[PET-OMat-S (machine-learned potential)] HfTa2Co4Ge2Si2 (Immm): polycrystalline shear modulus in the Voigt-Reuss-Hill approximation = 106.8 GPa, Hill-averaged Young's modulus = 270.9 GPa, ω_max(Γ) of the simulation cell = 430.4 cm^-1, formation energy referenced to the Immm phases of Ta₃Co₄Ge₂Si₂ and Hf₃Co₄Ge₂Si₂ = -27.76 meV per atom, Poisson's ratio (Hill) = 0.268, vL (polycrystal) = 5.599 km/s
[PET-OMat-S (machine-learned potential)] BaTeSe₂ (C2/c): polycrystalline shear modulus in the Voigt-Reuss-Hill approximation = 9.65 GPa, Hill-averaged Young's modulus = 24.64 GPa, Poisson's ratio (Hill) = 0.276, vL (polycrystal) = 2.474 km/s, speed of sound (shear waves, polycrystal) = 1.375 km/s, Debye temperature from elastic constants = 140.2 K
[GGA-PBEsol] LiCuAlGaSe₄ (I4̄): polycrystalline shear modulus in the Voigt-Reuss-Hill approximation = 23.28 GPa, Hill-averaged Young's modulus = 61.29 GPa, ω_max(Γ) of the simulation cell = 390.2 cm^-1, formation energy referenced to the I4̄2m phases of LiCuAl₂Se₄ and LiCuGa₂Se₄ = 1.191 meV per atom, Poisson's ratio (Hill) = 0.316, vL (polycrystal) = 4.347 km/s
[PET-OMat-S (machine-learned potential)] IrAg2CuAl4 (P3m1): polycrystalline shear modulus in the Voigt-Reuss-Hill approximation = 29.33 GPa, Hill-averaged Young's modulus = 81.09 GPa, C11 = 173.1 GPa, C12 = 113.3 GPa, C13 = 70.92 GPa, C33 = 181.9 GPa
[MACE-MPA-0 (machine-learned potential)] KFeCl4 (P21/c): polycrystalline shear modulus in the Voigt-Reuss-Hill approximation = 3.95 GPa, Hill-averaged Young's modulus = 10.46 GPa, Poisson's ratio (Hill) = 0.325, vL (polycrystal) = 2.706 km/s, speed of sound (shear waves, polycrystal) = 1.378 km/s, Debye temperature from elastic constants = 145.5 K
[MACE-MPA-0 (machine-learned potential)] Zr₃NbC₂N₂ (R3̄m): polycrystalline shear modulus in the Voigt-Reuss-Hill approximation = 156.9 GPa, Hill-averaged Young's modulus = 395.1 GPa, C11 = 472.7 GPa, C12 = 158.2 GPa, C13 = 192.2 GPa, C33 = 431.3 GPa
[Stillinger-Weber (force field)] Cd₅SSe₃Te (R3m): polycrystalline shear modulus in the Voigt-Reuss-Hill approximation = 28.86 GPa, Hill-averaged Young's modulus = 72.93 GPa, C11 = 90.36 GPa, C12 = 31.85 GPa, C13 = 29.99 GPa, C33 = 98.57 GPa
[PET-OMat-S (machine-learned potential)] Sc2MnFeCGe2 (Cm): polycrystalline shear modulus in the Voigt-Reuss-Hill approximation = 51.68 GPa, Hill-averaged Young's modulus = 136.3 GPa, Poisson's ratio (Hill) = 0.319, vL (polycrystal) = 5.791 km/s, speed of sound (shear waves, polycrystal) = 2.986 km/s, Debye temperature from elastic constants = 406.8 K
[SevenNet-l3i5 (machine-learned potential)] Mg₂YNi (Cmcm): polycrystalline shear modulus in the Voigt-Reuss-Hill approximation = 17.02 GPa, Hill-averaged Young's modulus = 46.92 GPa, Poisson's ratio (Hill) = 0.378, vL (polycrystal) = 4.689 km/s, speed of sound (shear waves, polycrystal) = 2.077 km/s, Debye temperature from elastic constants = 254.4 K
[PET-OMAD-S (machine-learned potential)] Ba₂CaB₂Se₃S₃ (P1): polycrystalline shear modulus in the Voigt-Reuss-Hill approximation = 16.48 GPa, Hill-averaged Young's modulus = 43.17 GPa, ω_max(Γ) of the simulation cell = 846.9 cm^-1, formation energy referenced to the C2/m phases of Ba₂CaB₂S₆ and Ba₂CaB₂Se₆ = 3.470 meV per atom, Poisson's ratio (Hill) = 0.309, vL (polycrystal) = 3.835 km/s
[r2SCAN meta-GGA] Cd₄SeS₃ (Amm2): polycrystalline shear modulus in the Voigt-Reuss-Hill approximation = 16.55 GPa, Hill-averaged Young's modulus = 45.38 GPa, Poisson's ratio (Hill) = 0.371, vL (polycrystal) = 4.042 km/s, speed of sound (shear waves, polycrystal) = 1.832 km/s, Debye temperature from elastic constants = 206.8 K
[DFT-LDA] Ag₂CdSnS₂Se₂ (Fmm2): polycrystalline shear modulus in the Voigt-Reuss-Hill approximation = 15.79 GPa, Hill-averaged Young's modulus = 43.69 GPa, Poisson's ratio (Hill) = 0.383
[PET-OMat-S (machine-learned potential)] Pt₅NiGe₃ (Amm2): polycrystalline shear modulus in the Voigt-Reuss-Hill approximation = 36.42 GPa, Hill-averaged Young's modulus = 101.8 GPa, Poisson's ratio (Hill) = 0.398, vL (polycrystal) = 3.774 km/s, speed of sound (shear waves, polycrystal) = 1.555 km/s, Debye temperature from elastic constants = 210.9 K
[SevenNet-0 (machine-learned potential)] AgBi₂F₈ (C2/m): polycrystalline shear modulus in the Voigt-Reuss-Hill approximation = 16.22 GPa, Hill-averaged Young's modulus = 41.95 GPa, Poisson's ratio (Hill) = 0.293, vL (polycrystal) = 2.813 km/s, speed of sound (shear waves, polycrystal) = 1.522 km/s, Debye temperature from elastic constants = 206.8 K
[PET-OMat-S (machine-learned potential)] Cu₃AgSi₂Se₆ (P1): polycrystalline shear modulus in the Voigt-Reuss-Hill approximation = 22.03 GPa, Hill-averaged Young's modulus = 58.85 GPa, ω_max(Γ) of the simulation cell = 415.8 cm^-1, formation energy referenced to the Cm phases of Cu₂SiSe₃ and Ag₂SiSe₃ = 7.948 meV per atom, Poisson's ratio (Hill) = 0.336, vL (polycrystal) = 4.163 km/s
[PET-OMat-S (machine-learned potential)] Ti₃V₂N₄ (C2/m): polycrystalline shear modulus in the Voigt-Reuss-Hill approximation = 122.3 GPa, Hill-averaged Young's modulus = 308.4 GPa, Poisson's ratio (Hill) = 0.261, vL (polycrystal) = 8.330 km/s, speed of sound (shear waves, polycrystal) = 4.741 km/s, Debye temperature from elastic constants = 722.9 K
[HSE06 hybrid DFT] La₂Ni₂O₅ (P4₂/m): polycrystalline shear modulus in the Voigt-Reuss-Hill approximation = 62.73 GPa, Hill-averaged Young's modulus = 164.4 GPa, C11 = 227.8 GPa, C12 = 107.6 GPa, C13 = 77.70 GPa, C33 = 328.2 GPa
[PBE0] Ca3MgF8 (Immm): polycrystalline shear modulus in the Voigt-Reuss-Hill approximation = 26.35 GPa, Hill-averaged Young's modulus = 70.56 GPa, formation energy referenced to the P42/mnm phases of MgF₂ and CaF₂ = 24.37 meV per atom, Poisson's ratio (Hill) = 0.339, vL (polycrystal) = 6.220 km/s, speed of sound (shear waves, polycrystal) = 3.070 km/s
[MACE-MPA-0 (machine-learned potential)] Cd₂Sc₃Ag (P4/mmm): polycrystalline shear modulus in the Voigt-Reuss-Hill approximation = 32.44 GPa, Hill-averaged Young's modulus = 83.70 GPa, C11 = 89.31 GPa, C12 = 53.77 GPa, C13 = 57.21 GPa, C33 = 83.42 GPa
[r2SCAN meta-GGA] LaMn₂GeSi (I4mm) (remark: doubtful): polycrystalline shear modulus in the Voigt-Reuss-Hill approximation = 60.41 GPa, Hill-averaged Young's modulus = 140.8 GPa, C11 = 153.5 GPa, C12 = 38.57 GPa, C13 = 40.28 GPa, C33 = 98.12 GPa
[MACE-MPA-0 (machine-learned potential)] HfGeO4 (I41/amd): polycrystalline shear modulus in the Voigt-Reuss-Hill approximation = 76.84 GPa, Hill-averaged Young's modulus = 204.2 GPa, C11 = 337.7 GPa, C12 = 81.31 GPa, C13 = 137.8 GPa, C33 = 429.7 GPa
[r2SCAN meta-GGA] VSnS4 (P21/c) (remark: doubtful): polycrystalline shear modulus in the Voigt-Reuss-Hill approximation = 40.76 GPa, Hill-averaged Young's modulus = 102.5 GPa, Poisson's ratio (Hill) = 0.258, vL (polycrystal) = 5.459 km/s, speed of sound (shear waves, polycrystal) = 3.118 km/s, Debye temperature from elastic constants = 382.2 K
[PET-MAD-S 1.6 (machine-learned potential)] Ba₈SnGe₃P₈ (P1): polycrystalline shear modulus in the Voigt-Reuss-Hill approximation = 22.11 GPa, Hill-averaged Young's modulus = 55.63 GPa, ω_max(Γ) of the simulation cell = 361.3 cm^-1, formation energy referenced to the P21/c phases of Ba₂GeP₂ and Ba₂SnP₂ = 4.814 meV per atom, Poisson's ratio (Hill) = 0.258, vL (polycrystal) = 3.840 km/s
[PET-OMat-S (machine-learned potential)] Ti₂CoGe (Pmc2₁): polycrystalline shear modulus in the Voigt-Reuss-Hill approximation = 59.28 GPa, Hill-averaged Young's modulus = 156.2 GPa, ω_max(Γ) of the simulation cell = 291.8 cm^-1, Poisson's ratio (Hill) = 0.317, vL (polycrystal) = 5.924 km/s, speed of sound (shear waves, polycrystal) = 3.066 km/s
[PET-OMAD-S (machine-learned potential)] La₈CuSn₂ (P1̄): polycrystalline shear modulus in the Voigt-Reuss-Hill approximation = 17.17 GPa, Hill-averaged Young's modulus = 45.69 GPa, Poisson's ratio (Hill) = 0.330, vL (polycrystal) = 3.066 km/s, speed of sound (shear waves, polycrystal) = 1.544 km/s, Debye temperature from elastic constants = 166.6 K
[PET-MAD-S 1.6+D3(BJ) (machine-learned potential)] RaSb₂O₆ (P3̄1m): polycrystalline shear modulus in the Voigt-Reuss-Hill approximation = 43.42 GPa, Hill-averaged Young's modulus = 112.0 GPa, C11 = 193.3 GPa, C12 = 90.54 GPa, C13 = 54.10 GPa, C33 = 90.97 GPa
[PET-MAD-S 1.6 (machine-learned potential)] Rb₄In₄PoTe₃ (Cm): polycrystalline shear modulus in the Voigt-Reuss-Hill approximation = 13.16 GPa, Hill-averaged Young's modulus = 32.54 GPa, ω_max(Γ) of the simulation cell = 166.2 cm^-1, formation energy referenced to the Cmcm phases of RbInPo and RbInTe = -0.477 meV per atom, Poisson's ratio (Hill) = 0.237, vL (polycrystal) = 2.810 km/s
[r2SCAN meta-GGA] TaPtIn (F-43m): polycrystalline shear modulus in the Voigt-Reuss-Hill approximation = 72.81 GPa, Hill-averaged Young's modulus = 191.8 GPa, C11 = 255.4 GPa, C12 = 135.0 GPa, C44 = 82.65 GPa, Poisson's ratio (Hill) = 0.317
[PET-OMat-S+D3(BJ) (machine-learned potential)] Ca₂Bi₂TeSe₃Br₂ (Cm): polycrystalline shear modulus in the Voigt-Reuss-Hill approximation = 12.42 GPa, Hill-averaged Young's modulus = 32.40 GPa, ω_max(Γ) of the simulation cell = 226.5 cm^-1, formation energy referenced to the C2/m phases of CaBiSe₂Br and CaBiTe₂Br = 2.035 meV per atom, Poisson's ratio (Hill) = 0.304, vL (polycrystal) = 2.829 km/s
[PET-MAD-S 1.6 (machine-learned potential)] Pd₆Au₅Ag (P2/m): polycrystalline shear modulus in the Voigt-Reuss-Hill approximation = 39.17 GPa, Hill-averaged Young's modulus = 107.4 GPa, Poisson's ratio (Hill) = 0.371, vL (polycrystal) = 3.598 km/s, speed of sound (shear waves, polycrystal) = 1.631 km/s, Debye temperature from elastic constants = 216.1 K
[MACE-MPA-0 (machine-learned potential)] Ti₂GaSnGe₂ (P1): polycrystalline shear modulus in the Voigt-Reuss-Hill approximation = 73.11 GPa, Hill-averaged Young's modulus = 180.7 GPa, ω_max(Γ) of the simulation cell = 288.1 cm^-1, formation energy referenced to the Amm2 phases of Ti₂GaGe₃ and Ti₂GaSn₃ = 28.91 meV per atom, Poisson's ratio (Hill) = 0.236, vL (polycrystal) = 5.522 km/s
[SevenNet-l3i5+D3(BJ) (machine-learned potential)] In3GaSe3S (Pm): polycrystalline shear modulus in the Voigt-Reuss-Hill approximation = 12.27 GPa, Hill-averaged Young's modulus = 32.32 GPa, Poisson's ratio (Hill) = 0.317